DFT results

Calculations on MnVS3 (space group P21/m, monoclinic) with r2SCAN yield a cell volume per atom of 17.6 Å^3/atom.
Calculations on layered Li2Ti3O7 with r2SCAN yield a G-modulus of 58 GPa and a Young modulus of 147 GPa.
With HSE06, we obtain for ilmenite-type MgGeO3 (space group R-3, rhombohedral) (temperature: 300) a largest principal value of the lattice thermal conductivity tensor at 300 K (HSE06, phonon BTE) of 17.56 W m-1 K-1, an orientation-averaged phonon thermal conductivity at 300 K excluding phonon-isotope scattering (BTE with the HSE06 hybrid functional) of 16.68 W m-1 K-1, a relative weight of the four-phonon channel in the scattering of phonons that carry heat, from HSE06-based Boltzmann transport at 300 K of 3.2 %, a cutoff MFP giving half of the total lattice thermal conductivity at 300 K by the BTE with the HSE06 hybrid functional of 61.9 nm, a κ_lat (a axis, 300 K, HSE06 BTE) of 17.56 W m-1 K-1 and a κ_lat along the b axis at 300 K from the phonon Boltzmann equation in HSE06 of 17.56 W m-1 K-1.
With r2SCAN, we obtain for MgAg5 (space group P-62m) a cell volume per atom of 17.4 Å^3/atom.
Calculations on BaMg5As4 (space group P-3m1, trigonal) with r²SCAN+rVV10 yield a magnetic moment of 0.00 Bohr magnetons per atom.
With r2SCAN, we obtain for Sc2N (space group Fd-3m, cubic) a density of 3.62 g/cm^3, a ΔE vs. competing phases of 46 meV atom⁻¹, a cohesive energy (E_coh) of 5.70 eV per atom and a density of states at the Fermi energy of 0.70 per eV per atom.
Calculations on In3VO7 (space group Cmcm, orthorhombic) with HSE06 with spin-orbit coupling where it matters, at 300 K yield a HSE06 density-of-states hole mass mdh of 2.32 m_0 and an electron density-of-states effective mass (HSE06) of 1.64 m_0.
With r²SCAN, for the best-conducting or the mean polarisation, we obtain for Mo12NiSi3 (space group Pmmm, orthorhombic) (remark: above a zero of ε1 at 1.33 eV that is too damped to count) an energy of the lowest-lying plasmon mode for the most conducting or the mean polarization of 23.16 eV.
With r2SCAN, we obtain for GeO2 (space group I-43m, cubic) a magnetic moment of 0.00 Bohr magnetons per atom.
With r²SCAN+U, we obtain for Ni4CoO8 (space group C2/m, monoclinic) a cell volume per atom of 10.0 Å^3/atom.
Calculations on ScTe (space group P63/mmc, hexagonal) with r2SCAN yield a phonon-limited resistivity at 300 K along the most conductive direction (r2SCAN) of 68.03 μΩ cm.
With Boltzmann equation in r²SCAN, we obtain for CdGaAsS (space group R3m, rhombohedral) a ratio of coherence conductivity κc to total lattice thermal conductivity κL at 300 K (BTE with the r2SCAN functional) of 0.00 %, a ratio of κL in the most conductive direction to that in the least conductive at 300 K (Boltzmann transport, r²SCAN) of 1.21, a minimum over directions of the r2SCAN lattice thermal conductivity (LTC) at 300 K of 12.0 W m-1 K-1, an average phonon linewidth-to-frequency ratio at 300 K from the Boltzmann transport equation with r2SCAN of 0.90 % and a κl,avg (300 K, phonon BTE, r2SCAN) of 13.79 W m-1 K-1.
With derived from Berry phases for the Born charges (r²SCAN+U), we obtain for CaHoV2O6 (space group Pc, monoclinic) a largest principal Born effective charge of V of 7.83 e.
With r²SCAN+D4, we obtain for GeTe2 (space group P-3m1, trigonal) a density of 6.67 g/cm^3, a ΔE vs. competing phases of 107 meV atom⁻¹ and a density of states at the Fermi energy of 0.51 per eV per atom.
With PBEsol, we obtain for ZnAlSbTe (space group Pca21) a density of 4.98 g/cm^3 and a ΔE vs. competing phases of 14 meV atom⁻¹.
With r2SCAN, we obtain for ScMoGe (space group Pnma, orthorhombic) a compression modulus of 143 GPa.